First-principles data

formula  symmetry  measured  theory  result
PbMnPuO5  C2/c  -  HSE06  magnitude of the largest Mn magnetic moment within atomic spheres 3.90 Bohr magnetons; magnitude of the largest Pu magnetic moment within atomic spheres 2.32 Bohr magnetons; magnitude of the largest O magnetic moment within atomic spheres 0.15 Bohr magnetons
HfNbTe4  C2/m  -  HSE06  magnitude of the largest Nb magnetic moment within atomic spheres 0.76 Bohr magnetons
MnGa2I4Br4  C2/m  -  HSE06  magnitude of the largest Mn magnetic moment within atomic spheres 4.56 Bohr magnetons
SnV(PO4)2  P21/m  -  HSE06  magnitude of the largest V magnetic moment within atomic spheres 2.24 Bohr magnetons
TiCl2F  Immm  -  HSE06  magnitude of the largest Ti magnetic moment within atomic spheres 0.68 Bohr magnetons
RbNi4(PO4)3  Pnnm  -  HSE06  magnitude of the largest Ni magnetic moment within atomic spheres 1.73 Bohr magnetons
Sr4CrRuO8  Cmmm  -  HSE06  magnitude of the largest Cr magnetic moment within atomic spheres 2.31 Bohr magnetons; magnitude of the largest Ru magnetic moment within atomic spheres 1.53 Bohr magnetons; magnitude of the largest O magnetic moment within atomic spheres 0.13 Bohr magnetons
Sr16V12O39  P1  -  HSE06  magnitude of the largest V magnetic moment within atomic spheres 1.38 Bohr magnetons
Ti5S8  Pm  -  HSE06  magnitude of the largest Ti magnetic moment within atomic spheres 0.85 Bohr magnetons
Ac5Sn2O12  C2/m  -  HSE06  magnitude of the largest O magnetic moment within atomic spheres 0.18 Bohr magnetons
CsRb2UF6  R3  -  HSE06  magnitude of the largest U magnetic moment within atomic spheres 2.47 Bohr magnetons
Li3TiF6  C2/c  -  HSE06  magnitude of the largest Ti magnetic moment within atomic spheres 0.71 Bohr magnetons
RbCaMnCl6  C2  -  HSE06  magnitude of the largest Mn magnetic moment within atomic spheres 3.75 Bohr magnetons
Fr2CeAgBr6  Fm-3m  -  HSE06  magnitude of the largest Ce magnetic moment within atomic spheres 0.99 Bohr magnetons
PbCoRuO6  P312  -  HSE06  magnitude of the largest Ru magnetic moment within atomic spheres 1.59 Bohr magnetons; magnitude of the largest O magnetic moment within atomic spheres 0.12 Bohr magnetons
Ra2La2MnW2O12  R-3m  -  HSE06  magnitude of the largest Mn magnetic moment within atomic spheres 4.13 Bohr magnetons
Pd2RhO6  P42/mnm  -  HSE06  magnitude of the largest Rh magnetic moment within atomic spheres 0.51 Bohr magnetons; magnitude of the largest O magnetic moment within atomic spheres 0.12 Bohr magnetons
BaMn2F6  P-31m  -  HSE06  magnitude of the largest Mn magnetic moment within atomic spheres 4.28 Bohr magnetons
quadruple perovskite CaCu3Mn4O12  -  -  HSE06  magnitude of the largest Mn magnetic moment within atomic spheres 2.61 Bohr magnetons; magnitude of the largest Cu magnetic moment within atomic spheres 0.72 Bohr magnetons
CoF3  C222  CoF3 (R-3c): ordered moment = 4.4 μB (for Co, 4.2 K)  HSE06  magnitude of the largest Co magnetic moment within atomic spheres 3.18 Bohr magnetons
LiMnIn2Cl5  Cmc21  -  HSE06  magnitude of the largest Mn magnetic moment within atomic spheres 4.50 Bohr magnetons
gasparite-(Ce) (CeAsO4)  -  -  HSE06  magnitude of the largest Ce magnetic moment within atomic spheres 0.95 Bohr magnetons
RbMo(SO4)2  P-3  -  HSE06  magnitude of the largest Mo magnetic moment within atomic spheres 1.79 Bohr magnetons
SrRhPF  P4/nmm  -  HSE06  magnitude of the largest Rh magnetic moment within atomic spheres 0.33 Bohr magnetons